DFT results

## F6 Li2 Mo1 Na1 (#148)
PBEsol results
remark: doubtful
hole effective mass (harmonic mean over directions): 9.060 m_e

## C5 Hf1 Mo2 Si2 (#156), keeping the TiMo2Si2C5 lattice
vdW-DF-cx results
calculated VBM–CBM gap: 0.0 eV

## Al1 Au1 Ti1 (#216)
BEEF-vdW results
me*: 0.63 m_e

## Al2 As3 In1 (#44), biaxial ε∥ = -2.4%, (001) plane
r2SCAN results
strain-induced change in total energy: 9.874 meV atom⁻¹
average in-plane stress (tensile positive): -2.746 GPa

## fcc Ca (#225)
LDA results
bulk modulus B: 19 GPa
expt.: bulk modulus 17.5 GPa (298 K)

## Ga2 In1 Lu1 N4 (#156)
PBEsol results
me*: 0.14 m_e

## Bi1 Ga2 O8 Sb1 (#71), keeping the Al2BiSbO8 lattice
r2SCAN results
min. optical phonon freq. at Γ (imag. as negative): 55.31 cm-1

## Li2 S2 Sr1 (#164)
r2SCAN results
remark: doubtful: it includes the strain energy of another functional's geometry
formation energy from the elements: -1.9 eV atom⁻¹

## inverse perovskite Ti3InN, biaxial ε∥ = +1%, (001) plane
HSE06 results
average volume per atom: 14 A^3/atom

## Al2 Bi1 P1 (#122)
PET-MAD-S 1.6 (machine-learned potential) results
bulk modulus B: 60 GPa

## HgAl2Se2 (C2/m)
r2SCAN results
average high-frequency dielectric constant: 6.048
isotropically averaged refractive index n(λ → ∞): 2.459

## Ca3GeO5 (P-43m)
DD-RSH-CAM results
calculated VBM–CBM gap: 5.6 eV

## C4 Hf2 Mo1 Si1 (#156), uniaxially strained by +1.5% along [1-100]
PBEsol results
remark: doubtful: the cells may differ in a second way, such as a distortion that only some of them made, so their differences needn't come from the stated change; without LO-TO splitting
highest optical phonon frequency at Γ: 774 cm-1

## Cd2 O3 Zn1 (#9), pressurized to 10 GPa
r2SCAN results
min. optical phonon freq. at Γ (imag. as negative): 58.87 cm-1

## Ag1 Pd5 (#123)
MACE-MPA-0 (machine-learned potential) results
formation energy from the elements: 0.0 eV atom⁻¹

## As3 Cu1 Ge2 (#9), keeping the CuSn2As3 lattice
r2SCAN results
⟨dNN⟩: 2.496 Å
average distance from the Ge site to its 4 nearest neighbors: 2.590 Å

## Ga2 Se2 Te1 (#160), keeping the Sb2Se2Te lattice
r²SCAN+rVV10 results
electronic DOS in a window of about ±0.2 eV centered on the Fermi energy: 0.338 states/eV per atom

## Ti4Pt (R-3m)
LDA results
remark: doubtful: it includes the strain energy of another functional's geometry
formation energy from the elements: -0.5 eV atom⁻¹

## Ge1 Ir1 W1 (#216)
r2SCAN results
formation energy from the elements: 0.0 eV atom⁻¹

## Cd1 O6 Sn2 Sr1 (#146)
PBEsol results
calculated smallest valence-to-conduction band gap at the same k-point: 1.369 eV

## As1 Cs2 Sb1 Zn2 (#187)
PBEsol results
G_Hill: 17.72 GPa
Young's modulus (Voigt–Reuss–Hill average): 44.16 GPa
elastic stiffness coefficient c11: 70.17 GPa
elastic stiffness coefficient c12: 28.35 GPa
elastic stiffness coefficient c13: 8.38 GPa
elastic stiffness coefficient c33: 44.03 GPa

## L10 AuCu, uniaxially strained by +2% along [110]
rVV10+SOC results
electronic DOS in a window of about ±0.2 eV centered on the Fermi energy: 0.321 states/eV per atom
average band velocity magnitude at EF: 9.458 10⁵ m/s
strain-induced change in total energy: 0.387 meV atom⁻¹
applied uniaxial stress (σ > 0 for tension): -0.138 GPa

## MnCuZn6 (P4/mmm)
mTASK results
net magnetization: 0.5 Bohr magnetons per atom

## F1 H2 Tl3 (#71), pressurized to 1.5 GPa
r2SCAN results
remark: doubtful: two programs disagree under PBEsol
lattice constant b: 5.353 Å
c: 11.48 Å

## Ba1 Lu1 P2 Pd2 (#12)
PBEsol results
average volume per atom: 20 A^3/atom

## Al1 In2 N3 (#164), biaxial ε∥ = -1.6%, (0001) plane
r2SCAN results
lattice strain Δd/d0 of the (0001) planes: 0.690 %

## Cl3 Li7 O2 (#139)
vdW-DF3-opt1 results
remark: without LO-TO splitting
highest optical phonon frequency at Γ: 598 cm-1

## Cu1 Hf1 Pt1 Zn1 (#216), keeping the TaPtCuZn lattice
optB88-vdW results
calculated VBM–CBM gap: 0.0 eV

## SbAlF6 (R-3), on the lattice of IrAlF6
HISS results
min. optical phonon freq. at Γ (imag. as negative): 111.2 cm-1

## Cu2 Lu2 S3 Se3 Sr2 (#8)
r2SCAN results
average volume per atom: 22 A^3/atom

## Al1 Ru5 W2 (#38)
SCAN results
electronic DOS in a window of about ±0.2 eV centered on the Fermi energy: 0.754 states/eV per atom

## Sc2 Se3 (#62), biaxial ε∥ = +4.5%, (001) plane
HSE06 results
remark: without LO-TO splitting
highest optical phonon frequency at Γ: 278 cm-1